Q: What does PBEsol on rescaled r²SCAN geometries give for an unsupported (001) film with a thickness of 0.43 nm, made of TiSi2 (Fddd) (slab of 2 atomic planes, indexed with a shortest and c longest)?
A: The density of states at the Fermi level is 0.916 states/(eV atom).

Q: What does r²SCAN+rVV10//rev-vdW-DF2 give for atomic O adlayer on Hf/N-terminated HfN(100) (surface cell area 1.03 nm²) (remark: not checked against measurements; the surface itself rearranges; the program warned about an electronic state)?
A: The mean formation energy per adsorbate (3.9 per nm², against O2(g)) is -4.14 eV.

Q: What does G₀W₀@r²SCAN + r²SCAN+rVV10 relaxation energies give for a substitutional Cl impurity at the P site in In4AsP3 (P-43m) (ordered alloy) (remark: not converged with the cell's size; not checked against measurements)?
A: The transition level above valence band (+2/0) is 1.01 eV.

Q: What does GGA-PBEsol give for Pca2₁ ZrO2 with 12.5% Ti on the cation sites (Zr28Ti4O64 SQS (one configuration), (001) film, in-plane strain 0% biaxial, single domain, long axis labelled 1, polarization axis labelled 3 with its sense taken from the fluorite parent) (remark: not checked against measurements)?
A: The elastic constant C44 is 74 GPa, the elastic constant C55 is 66 GPa and the elastic constant C66 is 109 GPa.